Q: What does DFT (PBEsol) give for Zr$_{5}$C$_{2}$N$_{3}$ (100) (C2/m) (14.6 Å thin film)?
A: The mean distance to the nearest neighbour is 2.215 Å, the distance between the film's outermost nuclei is 13.72 Å and the shortest distance between two atoms is 2.108 Å.

Q: What does HSE06@PBE give for a 2D sheet of Bi$_{2}$BrI$_{5}$ (remark: doubtful)?
A: The ionization potential is 7.02 eV.

Experiment gives HfN (Fm-3m) a work function of 3.7 eV.
Q: What does DFT-LDA give for B1 hafnium nitride (110) (19.3 Å thin film)?
A: The work function is 3.91 eV.

Q: What does r2SCAN meta-GGA give for S$_{N}$ (next to 3 Hf, 1 Ti and 2 Zr) in Hf$_{2}$ZrTiN$_{4}$ (P$\bar{1}$) (substitution level 1/16)?
A: The density of states within about 0.4 eV of the Fermi level is 0.366 states/eV per atom.

Q: What does PBE+D3(BJ) give for a sheet of MoReS4 (Pm) (2 layers)?
A: The cleavage energy is 0.59 J/m2.

Q: What does HSE06 hybrid DFT give for rock-salt sodium bromide (110) (6.4 Å thin film)?
A: The ionization potential is 6.66 eV.

Task: estimate the WC result for RbCd$_{4}$As$_{3}$ (R$\bar{3}$m).
Answer: density of states within about 0.4 eV of the Fermi level 0.072 states/eV per atom

Q: What does DFT (PBEsol) give for Ga$_{Si}$ (site 1 of 2) in SnGe$_{3}$Si$_{2}$N$_{8}$ (Pm) (substitution level 1/4) (remark: doubtful: the moment doesn't fit the electron count, so bands are partly filled on this k-mesh)?
A: The net spin moment of the cell is 0.669 μB and the largest spin moment on one atom is 0.191 μB.

Q: What does PBE+D3(BJ) give for a 2D sheet of silver tetrachloroaluminate (AgAlCl$_{4}$) (C2/m) (2 ML)?
A: The electron effective mass is 0.40 m_e.

Task: estimate the HSE06 hybrid DFT result for pyrite iron disulfide.
Answer: theoretical smallest direct gap 1.734 eV

Task: estimate the DFT (PBEsol) result for V$_{2}$MnFe (110) (P4/mmm) (4.0 Å thin film) (remark: doubtful).
Answer: work function 4.69 eV

Task: estimate the WC result for chalcopyrite silver indium telluride (110) (9.1 Å thin film) (remark: doubtful: it includes the strain energy of another functional's geometry).
Answer: surface energy 0.29 J/m2

Q: What does r2SCAN meta-GGA give for the (11$\bar{2}$0) face of nickel metaphosphate (NiP$_{2}$O$_{6}$) (P$\bar{3}$1m) (6.7 Å thin film) (remark: not the ground state)?
A: The ionization potential is 7.76 eV.

Q: What does DFT (PBE) give for PdAsP (Cc) (remark: doubtful: it includes the strain energy of another functional's geometry)?
A: The energy of mixing from PdAs2 and PdP2 in the C2/c structure is 20.43 meV/atom.

Q: What does DFT (PBE) give for SnGeSi$_{4}$O$_{12}$ (C222) (remark: doubtful: it includes the strain energy of another functional's geometry)?
A: The formation energy is -2.23 eV/atom.

Q: What does DFT (PBEsol) give for Cd$_{4}$SO$_{3}$ (Pm$\bar{3}$m)?
A: The volume is 14.6 Å³/atom.

Q: What does DFT-LDA give for the (11-20) surface of ScGaZnO4 (R3m) (6.5 Å film)?
A: The ionization potential is 6.38 eV.

Q: What does DFT (PBEsol) give for La$_{3}$Y$_{3}$Ta$_{2}$O$_{14}$ (Pm)?
A: The formation energy is -3.51 eV/atom.

Task: estimate the r2SCAN meta-GGA result for Al$_{In}$[0] (site 3 of 3) in InAlPAs (P3m1) (36 atoms/cell).
Answer: mean outward shift of the defect site's first shell of neighbours -0.147 Å and largest shift of a host atom 0.167 Å

Task: estimate the DFT-LDA result for a 2D sheet of PbCdTe$_{2}$ (R3m) (2 ML).
Answer: cleavage energy 0.24 J/m2

Q: What does DFT (PBEsol) give for a neutral O interstitial in luzonite-type Ga3InP4 (P-43m) (32-atom cell)?
A: The largest shift of a host atom is 0.450 Å.

Task: estimate the r2SCAN+rVV10 result for MgZn$_{2}$S$_{3}$ (11$\bar{2}$0) (R3m) (7.7 Å thin film).
Answer: ionization potential 6.51 eV

Q: What does SevenNet-l3i5 (machine-learned potential) give for TiPtSi$_{2}$ (Pmn2$_{1}$) (remark: without LO-TO splitting)?
A: The highest zone-center phonon is 366 cm-1.

Measurements on undoped Si (crystalline, Fd-3m) find a band gap of 1.1 eV.
Q: What does HSE06@PBE give for Ge substituting for Si in diamond cubic Si (Fd-3m) (1 in 54)?
A: The theoretical widest gap near the Fermi level is 1.258 eV and the theoretical gap between filled and empty levels is 1.258 eV.

Task: estimate the MACE-MPA-0 (machine-learned potential) result for V$_{Pb}$[0] in PbCdSSe (R3m) (relative to the pure elements, supercell of 28 atoms) (remark: doubtful: it includes the strain energy of another functional's geometry).
Answer: formation energy 1.39 eV

Q: What does DFT-LDA give for V$_{As}$[0] (site 1 of 3) in In$_{2}$Ga$_{2}$PAs$_{3}$ (Pmm2) (relative to the pure elements, supercell of 32 atoms) (remark: doubtful: it includes the strain energy of another functional's geometry)?
A: The formation energy is 2.93 eV.

Q: What does HSE06@PBE give for a (11-20) film of CdZn3S4 (about 8 Å thick (on the ordered crystal's own axes), with Se for the outermost S)?
A: The electron affinity is 3.63 eV.

Task: estimate the DFT-LDA result for Sn3SeTe2 (C2/m).
Answer: formation energy -0.28 eV/atom

Task: estimate the SevenNet-0 (machine-learned potential) result for BST50 (BaSrTi$_{2}$O$_{6}$) (P4mm).
Answer: formation energy -3.16 eV/atom

Task: estimate the DFT (PBE) result for Hf$_{La}$ in LaLiOS (P4/nmm) (25% Hf doping) (remark: doubtful).
Answer: net spin moment of the cell 0.249 μB and largest spin moment on one atom 0.109 μB

Task: estimate the DFT-LDA result for a 2D sheet of In$_{2}$NCl (Pmn2$_{1}$) (1-layer slab).
Answer: cleavage energy 0.34 J/m2

In experiments on bulk HfO2 (phase not stated), the band gap is 5.9 eV.
Task: estimate the HSE06 hybrid DFT result for rutile hafnium oxide (001) (9.6 Å thin film).
Answer: theoretical band gap 5.42 eV